Simulation summary

Compound	Space group	System	Functional	Remark	Result
NaNiO2	Pmmn	-	MS-B86bl	-	electronic density of states near the Fermi level (within about 0.2 eV) 0.230 states/eV per atom
Au-Cu compound Au$_{4}$Cu	No. 139	(101) surface plane, thickness t = 8.5 Å	SOGGA	-	electronic density of states near the Fermi level (within about 0.2 eV) 0.321 states/eV per atom
Hf-Cu-Zn compound HfCuZn	No. 187	(11$\bar{2}$0) surface plane, thickness t = 8.6 Å	TASK	-	electronic density of states near the Fermi level (within about 0.2 eV) 0.894 states/eV per atom
Y-Sc-Ir compound YScIr	No. 62	(001) surface plane, thickness t = 4.3 Å	r2SCAN	-	electronic density of states near the Fermi level (within about 0.2 eV) 0.697 states/eV per atom
Sc$_{4}$NS	No. 12	-	HSE06	-	electronic density of states near the Fermi level (within about 0.2 eV) 0.418 states/eV per atom
vanadium germanide (V$_{5}$Ge)	No. 65	(100) surface plane, thickness t = 10.3 Å	PBEsol	-	electronic density of states near the Fermi level (within about 0.2 eV) 1.066 states/eV per atom
Mn-Fe-Pt-Ni compound MnFePtNi$_{3}$	No. 99	-	vdW-DF-cx	-	electronic density of states near the Fermi level (within about 0.2 eV) 1.376 states/eV per atom; spin polarisation of the electronic states near the Fermi level -17.29 %; maximum site-projected spin moment 3.010 μB
zirconium ruthenium antimonide (ZrRuSb)	No. 216	-	HISS	-	electronic density of states near the Fermi level (within about 0.2 eV) 1.033 states/eV per atom; average band velocity magnitude at E$_{F}$ 3.586 10⁵ m/s
TaRh2Zn	I4/mmm	-	HSE06	-	electronic density of states near the Fermi level (within about 0.2 eV) 0.246 states/eV per atom; average band velocity magnitude at E$_{F}$ 7.959 10⁵ m/s
Fe-Co-Pt-Ni compound Fe$_{2}$CoPtNi$_{2}$	No. 99	(110) surface plane, thickness t = 7.3 Å	HSE06	-	electronic density of states near the Fermi level (within about 0.2 eV) 0.306 states/eV per atom; spin polarisation of the electronic states near the Fermi level -15.08 %; maximum site-projected spin moment 3.356 μB
Au-Al compound Au$_{5}$Al	-	slab cut parallel to the (10$\bar{1}$0) plane, thickness ≈ 13 Å, indexed as {11-20} in the underlying hexagonal cell	TM	-	electronic density of states near the Fermi level (within about 0.2 eV) 0.332 states/eV per atom
Ca-Pt-Au compound Ca$_{4}$PtAu	-	slab cut parallel to the (101) plane, ~12 Å slab cut parallel to {111} of the cubic parent structure, with Sr occupying the outermost Ca sites	r2SCAN	-	electronic density of states near the Fermi level (within about 0.2 eV) 0.310 states/eV per atom
hcp Sn	-	-	HSE06	-	electronic density of states near the Fermi level (within about 0.2 eV) 0.453 states/eV per atom; average band velocity magnitude at E$_{F}$ 14.00 10⁵ m/s
iridium cobalt germanide (IrCoGe$_{2}$)	No. 225	(110) surface plane, thickness t = 8.5 Å	PBEsol	-	electronic density of states near the Fermi level (within about 0.2 eV) 0.611 states/eV per atom; maximum site-projected spin moment 0.365 μB
V-Ir compound V$_{5}$Ir	No. 65	(010) surface plane, thickness t = 12.5 Å	LDA	-	electronic density of states near the Fermi level (within about 0.2 eV) 1.088 states/eV per atom
molybdenum bismuth oxide (MoBiO$_{4}$)	No. 30	(010) surface plane, thickness t = 5.4 Å	LDA	-	electronic density of states near the Fermi level (within about 0.2 eV) 0.479 states/eV per atom; maximum site-projected spin moment 0.000 μB
Hf-Fe-Pt-Al compound HfFePtAl	No. 216	-	r2SCAN	-	electronic density of states near the Fermi level (within about 0.2 eV) 0.354 states/eV per atom; average band velocity magnitude at E$_{F}$ 4.449 10⁵ m/s; spin polarisation of the electronic states near the Fermi level 48.53 %; maximum site-projected spin moment 1.387 μB
Y-Ag-In compound Y$_{4}$AgIn	No. 123	(110) surface plane, thickness t = 5.0 Å	HSE06	-	electronic density of states near the Fermi level (within about 0.2 eV) 1.071 states/eV per atom
Ir-In compound Ir$_{2}$In$_{5}$	-	slab cut parallel to the (001) plane, thickness of about 11 Å, with substitution of the outermost In by Zn	r2SCAN	-	electronic density of states near the Fermi level (within about 0.2 eV) 0.317 states/eV per atom
Ag2AuIn	P3m1	(11-20) surface, 4.5 Å film	WC	doubtful	electronic density of states near the Fermi level (within about 0.2 eV) 0.418 states/eV per atom
Ru-Cu-Al compound Ru$_{2}$CuAl$_{3}$	No. 123	(101) surface plane, thickness t = 11.4 Å	PBEsol	-	electronic density of states near the Fermi level (within about 0.2 eV) 0.466 states/eV per atom
SrCaZn2Si2	P-3m1	-	HISS	-	electronic density of states near the Fermi level (within about 0.2 eV) 0.091 states/eV per atom
barium oxide (Ba$_{2}$O)	No. 129	(100) surface plane, thickness t = 10.1 Å	r2SCAN+SOC	doubtful	electronic density of states near the Fermi level (within about 0.2 eV) 0.803 states/eV per atom
FePt5	P4/mmm	(110) surface, 7.7 Å film	PBEsol	doubtful	electronic density of states near the Fermi level (within about 0.2 eV) 1.213 states/eV per atom
Mg-Pd-Cu compound Mg$_{5}$PdCu$_{4}$	No. 123	(110) surface plane, thickness t = 6.6 Å	PBEsol	-	electronic density of states near the Fermi level (within about 0.2 eV) 0.392 states/eV per atom
Rh2InSn	I4/mmm	-	rev-vdW-DF2	-	electronic density of states near the Fermi level (within about 0.2 eV) 0.497 states/eV per atom; average band velocity magnitude at E$_{F}$ 4.844 10⁵ m/s
hafnium niobium indium carbide (HfNbInC)	No. 164	-	PBEsol	-	electronic density of states near the Fermi level (within about 0.2 eV) 0.293 states/eV per atom; Hill shear modulus 105.6 GPa; VRH Young's modulus 258.5 GPa; elastic tensor component C$_{11}$ 307.7 GPa; elastic tensor component C$_{12}$ 79.43 GPa; elastic tensor component C$_{13}$ 89.50 GPa
Ta2NbWRu2	Cmmm	-	r2SCAN	-	electronic density of states near the Fermi level (within about 0.2 eV) 0.655 states/eV per atom
In$_{2}$Sb$_{2}$Se$_{3}$Te$_{3}$	No. 12	freestanding sheet, 1-layer slab	MVS	-	electronic density of states near the Fermi level (within about 0.2 eV) 0.264 states/eV per atom
UBC	No. 63	(100) surface plane, thickness t = 3.6 Å	r2SCAN+SOC	-	electronic density of states near the Fermi level (within about 0.2 eV) 1.916 states/eV per atom
Ag-Cu compound AgCu$_{6}$	No. 148	(11$\bar{2}$0) surface plane, thickness t = 3.4 Å	r2SCAN+SOC	-	electronic density of states near the Fermi level (within about 0.2 eV) 0.292 states/eV per atom
Zr$_{2}$VS$_{4}$Te$_{2}$	No. 8	freestanding sheet, number of layers: 2	rVV10	-	electronic density of states near the Fermi level (within about 0.2 eV) 0.477 states/eV per atom; spin polarisation of the electronic states near the Fermi level 78.95 %; maximum site-projected spin moment 1.216 μB